MgCu2ZnO4 (Pmm2), Pmm2 order with 67% unlike pairs by r2SCAN meta-GGA -> density of states within about 0.4 eV of the Fermi level 0.363 states/eV per atom, energy relative to the Pmm2 order with 100% unlike pairs 30.92 meV/atom
Hf₂Zr₃Se₄Te₆ (Cm), -4.5% [100] uniaxial strain by DFT-LDA -> density of states within about 0.4 eV of the Fermi level 0.288 states/eV per atom
Lu6Se5 (C2/m), +1.6% biaxial strain in the (001) plane, other dimensions held by HSE06 hybrid DFT -> density of states within about 0.4 eV of the Fermi level 0.468 states/eV per atom
Fe2Ag3Ge (P63/mmc) by rev-vdW-DF2 -> density of states within about 0.4 eV of the Fermi level 0.794 states/eV per atom, spin polarisation near the Fermi level -57.77 %, largest spin moment on one atom 2.916 μB
ZrTi2SnS8 (C2/m) by DFT (PBEsol) -> density of states within about 0.4 eV of the Fermi level 0.214 states/eV per atom
TiCr2Pd9 (P4/mmm) by HSE06 hybrid DFT -> density of states within about 0.4 eV of the Fermi level 0.517 states/eV per atom, spin polarisation near the Fermi level 15.39 %, largest spin moment on one atom 3.639 μB
Nb₂Sn₂S₇Se (P3m1) by rVV10 -> density of states within about 0.4 eV of the Fermi level 0.372 states/eV per atom, shear modulus (Hill average) 24.42 GPa, Young's modulus (Hill average) 61.14 GPa, elastic constant C11 129.0 GPa, elastic constant C12 33.20 GPa, elastic constant C13 15.24 GPa
NiAgB2F8 (P-3m1) by r2SCAN meta-GGA -> density of states within about 0.4 eV of the Fermi level 0.300 states/eV per atom, spin polarisation near the Fermi level -77.13 %, largest spin moment on one atom 1.233 μB